First-principles data

(111)-oriented Hf3Si2 surface [P4/mbm, #127] by DFT (r2SCAN) -> surface formation energy 2.22 J m-2